DFT results

compound & space group & method & result \\
\hline
nitratine (sodium nitrate) & R$\bar{3}$c & r²SCAN & d$_{NN}$(N–O) 1.25 Å; d$_{NN}$(Na–O) 2.38 Å \\
Ba3LaInO6 & R-3c & r²SCAN & d$_{NN}$(In–O) 2.22 Å; d$_{NN}$(La–O) 2.44 Å; d$_{NN}$(Ba–O) 2.69 Å \\
Bi$_2$Se$_3$ (bismuth selenide) & P2$_1$/m & r²SCAN+rVV10 & d$_{NN}$(Bi–Se) 2.80 Å \\
BiAsSe & Pnma & r²SCAN+rVV10 & smallest arsenic–arsenic separation d$_{min}$ 2.52 Å; d$_{NN}$(Bi–Se) 2.77 Å \\